Calculated properties

amorphous InGaZnO4 of low density (5.24 g/cm³), O atom (bonded to 1 Ga and 2 Zn at 1.83 to 2.01 Å), defect-free, quenched sample 5
functional: DFT-r2SCAN
remark: such values missed their lab check; a learned potential made the glass
¹⁷O NMR quadrupolar coupling parameter C_Q: -4.58 MHz
η_Q: 0.80